Computed values

wurtzite-structure AlN with 33.3% of its cation sites occupied by Sc ((0001) layer biaxially strained by -1%, one quasi-random Al32Sc16N48 structure, one polar domain) was studied in r2SCAN+rVV10 (remark: not checked against measurements), where its piezoelectric constant e33 equals 2.16 C/m², its piezoelectric constant e31 equals -0.77 C/m², its piezoelectric constant e15 equals -0.31 C/m² and its piezoelectric constant e31,f of a clamped film equals -2.01 C/m². Within LDA, wurtzite AlN with Sr on 4.17% of the cation sites and Si on 4.17% of the cation sites (stress-free, one quasi-random Al44Sr2Si2N48 cell, single domain) (remark: not checked against measurements) is found to have a piezoelectric constant e33 of 1.63 C/m², a piezoelectric constant e31 of -0.57 C/m², a piezoelectric constant e15 of -0.42 C/m² and a piezoelectric constant e31,f of a clamped film of -1.09 C/m². Within r2SCAN, Mg-Hf co-doped wurtzite AlN with 8.33% Mg and 8.33% Hf on the cation sites ((0001) layer biaxially strained by -1%, one quasi-random Al40Mg4Hf4N48 structure, one polar domain) (remark: not checked against measurements) is found to have a piezoelectric constant e33 of 1.63 C/m², a piezoelectric constant e31 of -0.69 C/m², a piezoelectric constant e15 of -0.37 C/m² and a piezoelectric constant e31,f of a clamped film of -1.26 C/m². wurtzite Al0.75Sc0.25N:Si with 6.25% cation-site substitution and 2.08% of cation sites vacant for charge compensation (cell and ions relaxed to zero stress, one Al32Sc12Si3N48 SQS cell, single ferroelectric domain) was studied in HSE06 (remark: not checked against measurements), where its piezoelectric constant e33 equals 2.23 C/m², its piezoelectric constant e31 equals -0.58 C/m², its piezoelectric constant e15 equals -0.27 C/m² and its piezoelectric constant e31,f of a clamped film equals -1.68 C/m². polar orthorhombic (space group No. 29) Hf0.5Zr0.5O2 co-substituted with Al (6.25% of cation sites) and Gd (6.25% of cation sites) plus compensating O-site vacancies (3.12% of O sites) (unstressed, one Hf14Zr14Al2Gd2O62 special quasi-random structure, single-domain, long axis labelled 1, positive 3 along the polarization relative to the fluorite parent phase) was studied in r2SCAN+rVV10 (remark: not checked against measurements; functionals disagree widely), where its piezoelectric constant e33 equals -2.32 C/m². wurtzite-structure Al0.67Sc0.33N with 8.33% of its cation sites occupied by B ((0001) layer biaxially strained by -3%, one quasi-random Al28Sc16B4N48 structure, one polar domain) was studied in PBEsol (remark: not checked against measurements), where its piezoelectric constant e33 equals 1.53 C/m², its piezoelectric constant e31 equals -0.72 C/m², its piezoelectric constant e15 equals -0.45 C/m² and its piezoelectric constant e31,f of a clamped film equals -1.55 C/m². polar orthorhombic (Pca21) HfO2 with Ca on 3.12% of the cation sites and compensating vacancies on 1.56% of the O sites ((001) film at +2% biaxial strain, one quasi-random Hf31CaO63 cell, single domain, axis 1 the long one and 3 along the polarization as counted from fluorite) was studied in LDA (remark: not checked against measurements), where its piezoelectric constant e33 equals -1.91 C/m², its piezoelectric constant e31 equals -2.05 C/m², its piezoelectric constant e32 equals -1.57 C/m², its piezoelectric constant e15 equals -0.40 C/m² and its piezoelectric constant e24 equals 0.50 C/m². Within PBEsol, polar orthorhombic (Pca21) ZrO2 with Zn on 9.38% of the cation sites and compensating vacancies on 4.69% of the O sites (stress-free, one quasi-random Zr29Zn3O61 cell, single domain, axis 1 the long one and 3 along the polarization as counted from fluorite) (remark: not checked against measurements) is found to have a piezoelectric constant e33 of -0.93 C/m², a piezoelectric constant e31 of -0.77 C/m², a piezoelectric constant e32 of -1.29 C/m², a piezoelectric constant e15 of -0.15 C/m² and a piezoelectric constant e24 of 0.62 C/m². polar orthorhombic (space group No. 29) HfO2 co-substituted with Y (6.25% of cation sites) and Sc (6.25% of cation sites) plus compensating O-site vacancies (3.12% of O sites) (unstressed, one Hf28Y2Sc2O62 special quasi-random structure, single-domain, long axis labelled 1, positive 3 along the polarization relative to the fluorite parent phase) was studied in HSE06 (remark: not checked against measurements), where its piezoelectric constant e33 equals -0.93 C/m², its piezoelectric constant e31 equals -1.15 C/m², its piezoelectric constant e32 equals -1.15 C/m², its piezoelectric constant e15 equals -0.11 C/m² and its piezoelectric constant e24 equals 0.51 C/m². Within LDA, Pca2₁ Hf0.5Zr0.5O2 with 3.12% Sr on cation sites, compensated by vacancies on 1.56% of O sites (film orientation (001), biaxial strain -1%, alloy model: one Zr16Hf15SrO63 SQS, domain state: single, tensor axes: 1 = long axis, 3 = P direction from the fluorite reference) (remark: not checked against measurements) is found to have a piezoelectric constant e33 of -1.38 C/m², a piezoelectric constant e31 of -0.74 C/m², a piezoelectric constant e32 of -1.66 C/m², a piezoelectric constant e15 of -0.05 C/m² and a piezoelectric constant e24 of 0.74 C/m². Within HSE06, wurtzite ZnO with Se on 2.08% of the anion sites (stress-free, Zn48O47Se cell, single domain) (remark: not checked against measurements) is found to have a piezoelectric constant e33 of 1.15 C/m², a piezoelectric constant e31 of -0.55 C/m², a piezoelectric constant e15 of -0.43 C/m² and a piezoelectric constant e31,f of a clamped film of -1.09 C/m². layer-ordered wurtzite AlN with In on 8.33% of cation sites, all in every second (0001) cation layer (relaxed lattice, Al44In4N48 simulation cell, single ferroelectric domain) was studied in LDA (remark: not checked against measurements), where its piezoelectric constant e33 equals 1.54 C/m², its piezoelectric constant e31 equals -0.65 C/m², its piezoelectric constant e15 equals -0.38 C/m² and its piezoelectric constant e31,f of a clamped film equals -1.12 C/m². Within HSE06, polar orthorhombic (space group No. 29) Hf0.5Zr0.5O2 co-substituted with Gd (6.25% of cation sites) and Ga (6.25% of cation sites) plus compensating O-site vacancies (3.12% of O sites) (unstressed, one Hf14Zr14Gd2Ga2O62 special quasi-random structure, single-domain, long axis labelled 1, positive 3 along the polarization relative to the fluorite parent phase) (remark: not checked against measurements) is found to have a piezoelectric constant e33 of -1.33 C/m², a piezoelectric constant e31 of -1.39 C/m², a piezoelectric constant e32 of -1.26 C/m², a piezoelectric constant e15 of -0.09 C/m² and a piezoelectric constant e24 of 0.55 C/m². Pca2₁ Hf0.25Zr0.75O2 with 12.5% Y on cation sites, compensated by vacancies on 3.12% of O sites (unstressed, one Zr21Hf7Y4O62 special quasi-random structure, single-domain, long axis labelled 1, positive 3 along the polarization relative to the fluorite parent phase) was studied in r2SCAN (remark: not checked against measurements; a more distorted form of the stress-free polar phase is lower), where its piezoelectric constant e33 equals -0.76 C/m², its piezoelectric constant e31 equals -0.30 C/m², its piezoelectric constant e32 equals -1.01 C/m², its piezoelectric constant e15 equals 0.13 C/m² and its piezoelectric constant e24 equals 0.75 C/m². Within HSE06, Pca2_1 HfO2:Ta with 12.5% Ta and 3.12% charge-compensating vacancies, both on the cation sublattice (unstressed, one Hf27Ta4O64 special quasi-random structure, single-domain, long axis labelled 1, positive 3 along the polarization relative to the fluorite parent phase) (remark: not checked against measurements) is found to have a piezoelectric constant e33 of -1.41 C/m², a piezoelectric constant e31 of -2.47 C/m², a piezoelectric constant e32 of -1.82 C/m², a piezoelectric constant e15 of -0.33 C/m² and a piezoelectric constant e24 of 0.35 C/m². Pca2₁ ZrO2 with 6.25% Lu on cation sites, compensated by vacancies on 1.56% of O sites (film orientation (001), biaxial strain -2%, alloy model: one Zr30Lu2O63 SQS, domain state: single, tensor axes: 1 = long axis, 3 = P direction from the fluorite reference) was studied in PBEsol (remark: not checked against measurements; functionals disagree widely), where its piezoelectric constant e33 equals -0.74 C/m².